O-precovered W(110) (θ = 0.5 ML, threefold hollows, 2×1 structure), reaction [C4H9S]* + HfCl4 → Cl* + [C4H9S]HfCl3* at a full inhibitor layer of butanethiol (bound by BuSH → C4H9S* + ½ H2; 5.3 per nm²), less one molecule per cell,, 10 Pa gas pressure, 1.70 nm² cell
functional: transition-state theory on r2SCAN+rVV10
remark: not checked against measurements; from a constrained structure, not a true saddle; the product can fall back, so it assumes a further step that takes 1 s; the reference layer relaxed to a lower form; the top may be a constrained point on the way into the layer; with estimated vibrations
log10 of net reaction events per site per second at 150 °C, disregarding competing reactions: -7.9
log10 of net reaction events per site per second at 250 °C, disregarding competing reactions: -6.4
log10 of net reaction events per site per second at 350 °C, disregarding competing reactions: -6.2

clean Cu(111) surface, (tert-butylimido)tris(dimethylamido)tantalum adsorbed, 1.48 nm² supercell
functional: r2SCAN+rVV10
minimum interatomic distance between N of the adsorbed molecule and Cu of the substrate surface: 2.03 Å
minimum interatomic distance between Ta of the adsorbed molecule and Cu of the substrate surface: 2.85 Å
relative lengthening of the molecule's most elongated Ta-N bond upon adsorption: 12 %
q_Bader of the adsorbed molecule: 0.03 e